{"formula": "NiLiSi2O6 clinopyroxene", "sg": "P21/c, no. 14", "case": "neutral oxygen vacancy", "xc": "r2SCAN+U", "total magnetic moment change ΔM upon vacancy formation [Bohr magnetons]": 2}
{"formula": "Sr3GeO6", "sg": "Cmc21, no. 36", "xc": "r2SCAN+rVV10", "atomic volume [Å³/atom]": 15.0}
{"formula": "Ir3ZrHf2Li3Si3", "sg": "P3m1, no. 156", "xc": "TASK", "excess of the minimum direct energy gap over E_g (DFT, TASK functional) [eV]": 0.26}
{"formula": "K2WMo2O10", "sg": "P212121", "xc": "r2SCAN+U+rVV10", "average surface energy γ_avg of the Wulff particle [J/m²]": 0.39, "Wulff area fraction of the main facet family [%]": 63, "flatness of the equilibrium crystal shape": 1.25, "Wulff shape elongation": 1.86, "Wadell sphericity of the Wulff polyhedron": 0.84, "formation energy of a 5 nm nanoparticle [eV/atom]": -2.070}